DFT results

| Crystal | Space group | Theory | Mean atomic volume [Å³ per atom] |
|---|---|---|---|
| Hf3Rh3Ni2B | P-62m | DFT-PBEsol | 13.9 |